{"formula": "tin disulfide (0001)/CaO₂H₂(0001)", "xc": "r2SCAN+rVV10 with HSE06 band edges", "valence offset (film less substrate) [eV]": -0.977, "conduction offset (film less substrate) [eV]": -4.84}
{"formula": "calcium titanate (001)/potassium selenide (110)", "xc": "r2SCAN+rVV10 with HSE06 band edges", "valence offset (film less substrate) [eV]": -1.63, "conduction offset (film less substrate) [eV]": -0.664}
{"formula": "Co₂FeAl(111)/tungsten disilicide (110) stack", "xc": "r2SCAN+rVV10", "work of separation [J/m²]": 4.51, "shortest distance across [Å]": 2.19, "contact potential [eV]": -0.345}
{"formula": "Fm-3m NaCl(110) on R-3m SrUO4(11-20)", "xc": "r2SCAN+rVV10", "work of separation [J/m²]": 0.872, "shortest distance across [Å]": 2.34, "interface dipole [eV]": 2.26}
{"formula": "interface between lithium(110) and calcium fluoride (111)", "xc": "r2SCAN+rVV10", "spacing [Å]": 2.19}
{"formula": "2D heterostructure bismuth selenide/MgPSe₃", "xc": "r2SCAN+rVV10", "binding energy [meV/Å²]": 12.6, "spacing [Å]": 3.50, "interface dipole [eV]": 0.0861}
{"formula": "Ba₃SnO(110) contact to BaAu₂O₄(112)", "xc": "r2SCAN+rVV10 with HSE06 band edges", "remark": "this method failed a lab check: a barrier's change between two metals on one substrate", "electron barrier [eV]": 1.21, "hole barrier [eV]": 1.80}
{"formula": "iron(100)/copper diselenide (101) stack", "xc": "r2SCAN+rVV10", "work of separation [J/m²]": 2.68, "shortest distance across [Å]": 2.37, "contact potential [eV]": -1.30}
{"formula": "MgAl₂C₂(0001)/tellurium(101̄0) stack", "xc": "r2SCAN+rVV10", "work of separation [J/m²]": 0.531, "shortest distance across [Å]": 2.46, "interface dipole [eV]": -0.676}
{"formula": "sodium(100)/ScRh₃(100) stack", "xc": "r2SCAN+rVV10", "work of separation [J/m²]": 1.81, "shortest distance across [Å]": 2.81, "contact potential [eV]": -2.27}
{"formula": "tetragonal EuTi₂Sb₂O", "sg": "P4/mmm", "xc": "r2SCAN", "largest atomic moment [μB]": 6.92, "magnetisation [T]": 0.55, "size of the spin polarisation at Fermi level [%]": 27, "lead of parallel spins over the best other order [meV per magnetic atom]": 13}
{"formula": "Gd₃Si₅/gallium antimonide (001) stack", "xc": "r2SCAN", "interface energy [J/m²]": 0.281}